Formula, Symmetry, Case, Theory, Remark, Result, experiment
CaAt2, "P-3m1, #164", +3% (0001) biaxial strain, HSE06+D3, -, calculated min. direct gap 3.665 eV; reciprocal of the direction-averaged inverse hole effective mass 0.597 m_0; energy relative to the unstrained structure 6.960 meV per atom; avg. in-plane stress (+ = tension) 0.816 GPa, -
UTcC2, Pnma, -, HSE12, -, calculated band-gap energy 0.00 eV, -
Ga2Al4IrCe, "P4/mmm, #123", using the CeIrAl4Si2 cell parameters, PBEsol, "doubtful: the average over energy may be far from the value at the Fermi level itself, and can even change the other way", density of states N(E) averaged over approximately E_F ± 0.2 eV 0.776 states/eV per atom, -
WFeCl7, "P1, #1", -, PET-OMat-S+D3(BJ) (machine-learned potential), -, frequency of the lowest Γ-point optical mode (negative values denote imaginary frequencies) 40.30 cm⁻¹, -
RhSeSO8, Cm, at 4 GPa, r2SCAN+D3(BJ), -, net magnetic moment μ 0.09 μB per atom, -
SnTaZrSe6, "Cm, #8", -, r2SCAN+rVV10, -, incompressibility 34 GPa, -
SrPtGa2Si, I4mm, at 10 GPa, SevenNet-l3i5 (machine-learned potential), -, volume 18.1 Å³ per atom, -
Sc3CoCu2, P4/mmm, -, vdW-DF-C09, -, net magnetic moment μ 0.02 μB per atom, -
B2S2O9, "C2, #5", "+1.5% (001) biaxial strain, out-of-plane dimension fixed", mTASK, -, reciprocal of the direction-averaged inverse hole effective mass 3.020 m_0, -
SiH8, I-4m2, at 0.5 GPa, rev-vdW-DF2, doubtful, electron effective mass m* 0.79 m_0, -
Sc5SeP4, R-3m, -, r²SCAN, -, heat of formation -1.79 eV per atom, -
Fe2Y3B2N3, "I4/mmm, #139", ferromagnetic (101) planes stacked antiferromagnetically, MS1, -, net magnetic moment μ 0.00 μB per atom, -
Co4Pd, "I4/m, #87", -, PBEsol, -, ρ 10.04 g/cm^3; ⟨d_NN⟩ 2.430 angstrom; length of lattice vector a 5.627 angstrom; unit-cell parameter c 3.576 angstrom; ⟨d⟩ from the Pd site to its 12 NNs 2.540 angstrom, -
Al2Ag2Co, "R3m, #160", FM, r2SCAN-L, -, net magnetic moment μ 0.27 μB per atom, -
Nb4HfSe7Te3, "P3m1, #156", -, LAK, doubtful: it includes the strain energy of another functional's geometry, heat of formation -0.82 eV per atom, -
C14H24Si2, C2/m, at 1 GPa, HISS, doubtful, electron effective mass m* 1.97 m_0, -
K2S3, "Cmc2_1, #36", +2.4% [100] uniaxial strain, PBEsol, -, maximum first-shell K–neighbour separation r_max 3.571 angstrom; ⟨ε_⊥⟩ -0.696 %, -
SnCa6SiNF, "F-43m, #216", -, PBEsol, -, heat of formation -1.24 eV per atom, -
Cr2W3Ta3, "Immm, #71", using the Ta3W3Mo2 cell parameters, r2SCAN+rVV10, -, density of states N(E) averaged over approximately E_F ± 0.2 eV 0.604 states/eV per atom, -
Pd3S, "Cmcm, #63", +1.5% [100] uniaxial strain, r²SCAN, -, length of lattice vector a 7.469 angstrom; cell parameter along the b axis 5.333 angstrom; unit-cell parameter c 6.335 angstrom; ρ 9.247 g/cm^3; ⟨d_NN⟩ 2.317 angstrom; d_min(S–first shell) 2.295 angstrom, "unstrained Pd3S (Ama2): density 9.57 g/cm³ (single crystal, calculated from measured cell, X-ray)"
MoPt2-type Pt2V, -, -, HSE06, -, density of states N(E) averaged over approximately E_F ± 0.2 eV 0.488 states/eV per atom; mean Fermi velocity ⟨v_F⟩ 6.576 10⁵ m/s, -
GeSi12C, "R3m, #160", -, MACE-MPA-0 (machine-learned potential), -, C44 40.76 GPa; isotropic Poisson ratio (VRH) 0.279; Vickers hardness (empirical model) 6.868 GPa; v_L (polycrystal) 7.563 km/s; aggregate shear-wave velocity V_S 4.188 km/s; Debye temperature derived from elastic moduli 518.0 K, -
MgCd4S4Te, R3m, -, HISS, -, calculated band-gap energy 1.20 eV, -
orthorhombic perovskite TiMgO3, -, -, HSE06, -, onset energy of strong light absorption (abs. coeff. 10/μm) 4.261 eV; optical reflectance for 589 nm light 15.42 %; refractive index at 589 nm 2.293; optical extinction coefficient at a wavelength of 589 nm 0.000; refractive index at 193 nm 1.595; optical extinction coefficient at a wavelength of 193 nm 1.614, "TiMgO3 (geikielite (hexagonal), R-3): refractive index 2.19 (mean index)"
ordered Mg0.25Cd0.25Hg0.5Se, "R3m, #160", "R3m ordered phase, 30% dissimilar pairs", HSE06, -, calculated band-gap energy 0.71 eV, -
Rh, Fm-3m, "+2% uniaxial strain along [110], other dimensions held", HSE06, -, density of states N(E) averaged over approximately E_F ± 0.2 eV 0.917 states/eV per atom; mean Fermi velocity ⟨v_F⟩ 7.734 10⁵ m/s, -
GaFe5, "P4/mmm, #123", using the Fe5Si cell parameters, r²SCAN, -, incompressibility 193 GPa, -
Cd5Mg2Se2Te5, R3m, -, SevenNet-l3i5+D3(BJ) (machine-learned potential), without LO-TO splitting, highest-frequency Γ mode without LO–TO splitting 261 cm⁻¹, -
Hf3ZrN4O2, Amm2, -, r²SCAN, -, length of lattice vector a 5.641 angstrom; cell parameter along the b axis 5.641 angstrom; unit-cell parameter c 10.88 angstrom; ρ 6.855 g/cm^3; ⟨d_NN⟩ 2.018 angstrom, -
CoIrScGe, "F-43m, #216", using the ScIrCoSn cell parameters, PBEsol, -, net magnetic moment μ 0.26 μB per atom, -
ordered Ge0.75Si0.25C, "P-6m2, #187", -, r2SCAN+rVV10, -, volume 15.1 Å³ per atom, -
NbAg2CuS3Te, "Cm, #8", "Cm ordered phase, 50% dissimilar pairs", WC, doubtful: it includes the strain energy of another functional's geometry, heat of formation -0.41 eV per atom, -